Simulation summary

The (110) surface of Tl2MnSnSe4 [I-42m] was studied in r²SCAN, where its surface energy equals 0.15 J m-2.

Within r2SCAN+rVV10, the (112) surface of La3In4Ge [I4/mcm] is found to have a surface energy of 1.04 J m-2.

Within r²SCAN, a (0 0 1)-oriented surface of Ho$_2$Re$_2$C$_3$ [C2/m] is found to have a surface energy of 1.82 J m-2.

The (210) surface of TaVCo4 [F-43m] was studied in r²SCAN, where its surface energy equals 2.86 J m-2.

A (1 1 1)-oriented surface of Ta$_2$Ge [I4/mcm] was studied in r²SCAN, where its surface energy equals 2.16 J m-2.

Within r2SCAN+rVV10, the (100) surface of Cu2ZnSiTe2S2 [C2] is found to have a surface energy of 0.51 J m-2.

A (0 0 1)-oriented surface of ordered Sr$_{0.75}$Ca$_{0.25}$O [Imm2] was studied in r²SCAN, where its surface energy equals 0.70 J m-2.

Within r²SCAN, a (3 1 0)-oriented surface of γ-phosphorus(V) nitride (remark: may be polar) is found to have a surface energy of 1.98 J m-2.

A (1 1 3)-oriented surface of Cu$_2$HgSiTe$_2$Se$_2$ [Fmm2] was studied in r²SCAN, where its surface energy equals 0.33 J m-2.

The (10-14) surface of Ni3S2 [R32] (no spin) was studied in r²SCAN, where its surface energy equals 1.07 J m-2.

Within r²SCAN, a (01-13)-oriented surface of MgHgSeS [P3m1] (remark: may be polar) is found to have a surface energy of 0.44 J m-2.

The (011) surface of CsHg3Bi [Cmcm] was studied in r2SCAN+rVV10, where its surface energy equals 0.42 J m-2.